Calculated properties

[PET-OMat-S (machine-learned potential)] ordered ScIr2Sn0.5Ge0.5 [P4/nmm]: second-order elastic constant C44 = 80.55 GPa, ν_H = 0.319, aggregate compressional wave velocity V_P = 4.597 km s⁻¹, aggregate shear-wave velocity V_S = 2.372 km s⁻¹, θ_D from elastic constants = 312.5 K
[DFT-PBEsol] wurtzite magnesium selenide, -2.25% [1-100] uniaxial strain: lattice constant a = 4.160 Å, cell length c = 6.820 Å, calculated density = 3.301 g cm⁻³, nearest-neighbor distance averaged over all atoms = 2.557 Å, minimum distance from Se to its nearest neighbors = 2.557 Å, first-shell Se bond distance (max.) = 2.574 Å [measured: unstrained MgSe (hexagonal, P63mc): a = 4.145, c = 6.723 Å; unstrained MgSe (rock salt, Fm-3m): density 4.21 g/cm³]
[PET-MAD-S 1.6 (machine-learned potential)] CaAlF6 [Fm-3m]: E_f = -3.43 eV atom⁻¹
[MACE-MPA-0 (machine-learned potential)] Mo4NiGaS8 [F-43m], at the lattice parameters of Cr4NiGaS8: aggregate compressional wave velocity V_P = 5.974 km s⁻¹, aggregate shear-wave velocity V_S = 3.063 km s⁻¹, θ_D from elastic constants = 393.4 K